First-principles data

Sn₃HfS₆Se₂ (No. 6), neutral tin-site vacancy (next to 2 S and 4 Se), cell size N_atoms = 24 by HSE06+D3(BJ) → calculated gap between filled and empty levels 0.000 eV
Ru₂MgGe₂ (No. 139), osmium dopant on a ruthenium site, site fraction 1/10 by r2SCAN meta-GGA → lattice constant a 4.213 Å, lattice constant c 9.553 Å, mean distance from the doped site to its 4 nearest neighbours 2.422 Å, change in volume per atom 0.120 %
K₄HClBr₂ (No. 10) by r2SCAN meta-GGA (remark: doubtful) → hole mass (harmonic mean over directions) 5.269 m_e
(112̄0)-oriented Ni₃CoRu₂ surface (No. 156), film thickness 3.9 Å by r2SCAN meta-GGA (remark: doubtful) → work function 4.30 eV
RhSrGe₃ (No. 107), neutral germanium-on-rhodium antisite, 25-atom cell, chemical potentials of the pure elements by BEEF-vdW (remark: doubtful: it includes the strain energy of another functional's geometry) → formation energy 1.96 eV
Ta₂AlTiC₄ (No. 10), neutral tantalum-site vacancy (site 2 of 2), 32-atom cell, chemical potentials of the pure elements by DFT (PBEsol) → formation energy 7.34 eV
(112̄0)-oriented FeNaCs₂H₆ surface (No. 164), film thickness 9.2 Å by DFT (PBEsol) → surface energy 0.22 J/m2
AlCu₂Ta (No. 99), neutral aluminum-on-tantalum antisite, cell size N_atoms = 32 by r2SCAN+SOC → density of states within about 0.4 eV of the Fermi level 0.384 states/eV per atom
Cu₇Pt₃ (No. 12) by PET-OMat-S (machine-learned potential) → bulk modulus 175 GPa
NbTa₅N₃ (No. 146), neutral nitrogen-site vacancy, 36-atom cell, chemical potentials of the pure elements by PET-OMat-S (machine-learned potential) → formation energy 2.34 eV
(110)-oriented Al₂ScLa surface (No. 123), film thickness 5.0 Å by MGGAC → density of states within about 0.2 eV of the Fermi level 0.710 states/eV per atom
Al₃MoSc₄ (No. 139), neutral aluminum-site vacancy (8-fold site), 32-atom cell, chemical potentials of the pure elements by SevenNet-l3i5 (machine-learned potential) → formation energy 1.24 eV
Pt₈Y₂P (No. 8), neutral yttrium-on-platinum antisite (site 2 of 5), cell size N_atoms = 33 by DFT (PBEsol) → density of states within about 0.4 eV of the Fermi level 0.501 states/eV per atom
(010)-oriented AuPtCa₂ surface (No. 38), film thickness 7.8 Å by r2SCAN+D3(BJ)-ATM → surface energy 1.07 J/m2
Zn₅Hg₂S₄Se₃ (No. 8) by DFT-LDA → calculated gap between filled and empty levels 0.000 eV
(001)-oriented AlZnLa surface (No. 62), film thickness 11.2 Å by DFT (PBEsol) → calculated band gap 0.00 eV